Simulation summary

crystal	space group	functional	remark	formation energy [eV per atom]
Au4CuGa	No. 65	AM05	doubtful: it includes the strain energy of another functional's geometry	-0.11